First-principles data

diamond cubic silicon, complex formed by a single vacancy and an interstitial F atom, charge +1, atom: Si with 1 F at 1.66 Å and 3 Si at 2.33 to 2.36 Å, 1.7 Å from the defect | HSE06 ΔSCF on r²SCAN geometries (remark: such values missed their lab check; one k-point can split like atoms by about 0.3 eV; the frozen core may make Si's shifts 10 to 20% too large) | Si 2p core-level binding energy shift from the defect-free crystal 1.29 eV
Si(001) with an overlayer of SiO2 (model 3), Si atom (bonded to 1 O at 1.64 Å and 3 Si at 2.32 to 2.35 Å; 2.9 Å from the defect's centre; 2.4 Å into the Si from the interface) at a regular Si-Si bond with added F (charge +1; 0.6 Å into the Si from the interface) in a stack | r²SCAN ΔSCF on HSE06 geometries (remark: atoms' shifts narrowly missed their lab check; one small model of the interface; the passivant doesn't stay bonded at the defect; the named bond stays whole, and another breaks; the frozen core made Si's shifts 12% too large in test molecules) | Si 2p binding energy minus its mean over interior atoms of the silicon without the defect 0.85 eV